{"formula": "BaAu4Sn12", "sg": "Im-3", "xc": "r2SCAN meta-GGA", "mean atomic volume [Å^3/atom]": 26.6}
{"formula": "NaSn2S3", "sg": "Immm", "xc": "r2SCAN+rVV10", "mean atomic volume [Å^3/atom]": 22.2}